Simulation summary

Formula, Symmetry, Method, Remark, Energy relative to the composition-weighted average of InSn and InPb in their I-4m2 forms [meV atom⁻¹]
tetragonal PbSn3In4, "I-42m, No. 121", optB88-vdW, doubtful: it includes the strain energy of another functional's geometry, -2.333
tetragonal PbSnIn2, "I-42d, No. 122", MACE-MPA-0 (machine-learned potential), doubtful: the cell and its end members may not have kept one structure, -2.125